DFT results

| Crystal | Symmetry | Method | Remark | Energy difference ΔE with respect to the fluorite structure [meV/atom] |
|---|---|---|---|---|
| HfO2 | P42/nmc | SCAN | - | -44.03 |
| rutile-type ZrO2 | - | MACE-MPA-0 (machine-learned potential) | - | -27.92 |
| CaF2 | Pmc21 | PBE+D3(BJ) | doubtful: it includes the strain energy of another functional's geometry | 188.4 |